Calculated properties

* Mg<sub>2</sub>GeS<sub>4</sub> [I-42m]: TM computed E<sub>g</sub> 3.10 eV
* YRhCuZn [F-43m], on the lattice of YRhPdZn: DFT-HSE06 computed E<sub>g</sub> 0.00 eV